Formula  Symmetry  Case  experiment  Functional  Computed smallest direct gap [eV]
silver aluminum sulfide (AgAlS2)  Pna21  (100) surface plane, t_film = 16.4 Å  bulk AgAlS2 (chalcopyrite, I-42d): band gap 3.13 eV  optB88-vdW  1.805